MnSbTe2I [P3m1, trigonal]
functional: r²SCAN+rVV10
DOS effective mass of electrons mde: 0.89 m_e
smallest principal value of the conduction-band effective mass tensor: 0.25 m_e
largest principal value of the conduction-band effective mass tensor: 1.26 m_e
CB to CB+1 separation ΔE at the CBM k-point: 0.29 eV
hole DOS mass: 3.19 m_e
minimum eigenvalue of the hole effective-mass tensor: 0.55 m_e

KTlBi2S4 [P2/m]
functional: r²SCAN+rVV10
DOS effective mass of electrons mde: 0.23 m_e
smallest principal value of the conduction-band effective mass tensor: 0.19 m_e
largest principal value of the conduction-band effective mass tensor: 0.40 m_e
CB to CB+1 separation ΔE at the CBM k-point: 0.55 eV
hole DOS mass: 0.23 m_e
minimum eigenvalue of the hole effective-mass tensor: 0.23 m_e

ordered Sn0.5Si0.5O2 [Cmmm, orthorhombic]
functional: r²SCAN
DOS effective mass of electrons mde: 0.30 m_e
smallest principal value of the conduction-band effective mass tensor: 0.28 m_e
largest principal value of the conduction-band effective mass tensor: 0.33 m_e
CB to CB+1 separation ΔE at the CBM k-point: 3.78 eV
hole DOS mass: 1.43 m_e
minimum eigenvalue of the hole effective-mass tensor: 1.36 m_e

Cu2FeGaS4 [I-4, tetragonal]
functional: r²SCAN+rVV10
DOS effective mass of electrons mde: 3.05 m_e
smallest principal value of the conduction-band effective mass tensor: 1.52 m_e
largest principal value of the conduction-band effective mass tensor: 4.33 m_e
CB to CB+1 separation ΔE at the CBM k-point: 0.50 eV
hole DOS mass: 1.61 m_e
minimum eigenvalue of the hole effective-mass tensor: 1.08 m_e

caesium selenide (Cs2Se) [Pnma, orthorhombic]
functional: r²SCAN+rVV10
DOS effective mass of electrons mde: 0.30 m_e
smallest principal value of the conduction-band effective mass tensor: 0.30 m_e
largest principal value of the conduction-band effective mass tensor: 0.33 m_e
CB to CB+1 separation ΔE at the CBM k-point: 0.39 eV
hole DOS mass: 3.85 m_e
minimum eigenvalue of the hole effective-mass tensor: 1.82 m_e

CaMn2Sb2 [P-3m1]
functional: r²SCAN+rVV10
DOS effective mass of electrons mde: 2.67 m_e
smallest principal value of the conduction-band effective mass tensor: 0.77 m_e
largest principal value of the conduction-band effective mass tensor: 1.33 m_e
CB to CB+1 separation ΔE at the CBM k-point: 0.85 eV
hole DOS mass: 0.78 m_e
minimum eigenvalue of the hole effective-mass tensor: 0.31 m_e

chalcopyrite cadmium germanium diphosphide [I-42d, tetragonal]
functional: r²SCAN+rVV10
DOS effective mass of electrons mde: 0.11 m_e
smallest principal value of the conduction-band effective mass tensor: 0.11 m_e
largest principal value of the conduction-band effective mass tensor: 0.13 m_e
CB to CB+1 separation ΔE at the CBM k-point: 0.28 eV
hole DOS mass: 0.35 m_e
minimum eigenvalue of the hole effective-mass tensor: 0.22 m_e

K2NiF4-type distrontium titanate
functional: r²SCAN
DOS effective mass of electrons mde: 1.95 m_e
smallest principal value of the conduction-band effective mass tensor: 0.45 m_e
CB to CB+1 separation ΔE at the CBM k-point: 0.85 eV
hole DOS mass: 3.58 m_e
minimum eigenvalue of the hole effective-mass tensor: 1.02 m_e
effective hole mass mh* along the direction of largest mass: 2.66 m_e

mercury(II) tungstate (HgWO4) [C2/c, monoclinic]
functional: r²SCAN
DOS effective mass of electrons mde: 1.70 m_e
smallest principal value of the conduction-band effective mass tensor: 0.38 m_e
largest principal value of the conduction-band effective mass tensor: 2.47 m_e
CB to CB+1 separation ΔE at the CBM k-point: 0.55 eV
hole DOS mass: 2.47 m_e
minimum eigenvalue of the hole effective-mass tensor: 0.71 m_e

caesium auride (CsAu) [Fm-3m, cubic]
functional: r²SCAN
DOS effective mass of electrons mde: 1.042 m_e
smallest principal value of the conduction-band effective mass tensor: 0.394 m_e
largest principal value of the conduction-band effective mass tensor: 0.394 m_e
CB to CB+1 separation ΔE at the CBM k-point: 2.05 eV
hole DOS mass: 2.514 m_e
minimum eigenvalue of the hole effective-mass tensor: 0.846 m_e

AgHgPS4 [Pc]
functional: r²SCAN
DOS effective mass of electrons mde: 0.32 m_e
smallest principal value of the conduction-band effective mass tensor: 0.29 m_e
largest principal value of the conduction-band effective mass tensor: 0.41 m_e
CB to CB+1 separation ΔE at the CBM k-point: 0.39 eV
hole DOS mass: 1.02 m_e
minimum eigenvalue of the hole effective-mass tensor: 0.72 m_e

BaFe2Se4 [I4/m]
functional: r²SCAN
DOS effective mass of electrons mde: 6.40 m_e
smallest principal value of the conduction-band effective mass tensor: 2.11 m_e
largest principal value of the conduction-band effective mass tensor: 3.02 m_e
CB to CB+1 separation ΔE at the CBM k-point: 0.22 eV
hole DOS mass: 6.10 m_e
minimum eigenvalue of the hole effective-mass tensor: 0.65 m_e

Mg2GaTaO6 [R3, rhombohedral]
functional: r²SCAN
DOS effective mass of electrons mde: 1.73 m_e
smallest principal value of the conduction-band effective mass tensor: 0.77 m_e
largest principal value of the conduction-band effective mass tensor: 19.73 m_e
CB to CB+1 separation ΔE at the CBM k-point: 1.05 eV
hole DOS mass: 3.47 m_e
minimum eigenvalue of the hole effective-mass tensor: 1.94 m_e

PbBi2OS3 [P4/nmm]
functional: r²SCAN+rVV10
DOS effective mass of electrons mde: 1.16 m_e
smallest principal value of the conduction-band effective mass tensor: 0.21 m_e
largest principal value of the conduction-band effective mass tensor: 7.73 m_e
CB to CB+1 separation ΔE at the CBM k-point: 0.21 eV
hole DOS mass: 1.54 m_e
minimum eigenvalue of the hole effective-mass tensor: 0.26 m_e

Cs2AgSnCl5 [Ima2, orthorhombic]
functional: r²SCAN
DOS effective mass of electrons mde: 2.05 m_e
smallest principal value of the conduction-band effective mass tensor: 0.51 m_e
largest principal value of the conduction-band effective mass tensor: 9.47 m_e
CB to CB+1 separation ΔE at the CBM k-point: 0.18 eV
hole DOS mass: 0.72 m_e
minimum eigenvalue of the hole effective-mass tensor: 0.70 m_e

CsScCdPo3 [Cmcm, orthorhombic]
functional: r²SCAN+rVV10
DOS effective mass of electrons mde: 2.18 m_e
smallest principal value of the conduction-band effective mass tensor: 0.32 m_e
largest principal value of the conduction-band effective mass tensor: 13.58 m_e
CB to CB+1 separation ΔE at the CBM k-point: 0.11 eV
hole DOS mass: 0.53 m_e
minimum eigenvalue of the hole effective-mass tensor: 0.14 m_e